Simulation summary

## YSc₃In₂N₆ [P2/m]
PBEsol results
transverse speed of sound in a polycrystal: 4.480 km/s
elastic Debye temperature: 642.8 K

## Sr₂ZnPAs [Cmc2₁]
PBEsol results
transverse speed of sound in a polycrystal: 2.591 km/s
elastic Debye temperature: 291.4 K

## Y₄Zr₃ScP₄ [C2/m]
MACE-MPA-0 (machine-learned potential) results
transverse speed of sound in a polycrystal: 3.150 km/s
elastic Debye temperature: 380.1 K

## YCoIn₂ [Cmcm]
PBEsol results
transverse speed of sound in a polycrystal: 2.120 km/s
elastic Debye temperature: 261.2 K

## Mg4Cu4As3P [I4mm]
MACE-MPA-0 (machine-learned potential) results
transverse speed of sound in a polycrystal: 2.529 km/s
elastic Debye temperature: 332.6 K

## Li₂Ga₂S₃Se [C2]
PBEsol results
transverse speed of sound in a polycrystal: 2.479 km/s
elastic Debye temperature: 301.4 K

## YGa2AlN4 [Pmm2]
PBEsol results
transverse speed of sound in a polycrystal: 3.382 km/s
elastic Debye temperature: 486.9 K

## MgZn2SSe2 [Cm]
PBEsol results
transverse speed of sound in a polycrystal: 2.368 km/s
elastic Debye temperature: 280.3 K

## Pb3Si5 [Pmm2]
PBEsol results
transverse speed of sound in a polycrystal: 1.746 km/s
elastic Debye temperature: 196.1 K

## Sn₃GeSe₈ [C2]
PBEsol results
transverse speed of sound in a polycrystal: 1.269 km/s
elastic Debye temperature: 135.8 K
hole mass (harmonic mean over directions): 0.356 m_e

## Ag₄Hg₂Si₂Te₅Se₃ [P1]
r²SCAN results
transverse speed of sound in a polycrystal: 1.276 km/s
elastic Debye temperature: 138.3 K

## Y₄As₃S [Cmmm]
PBEsol results
transverse speed of sound in a polycrystal: 3.242 km/s
elastic Debye temperature: 376.1 K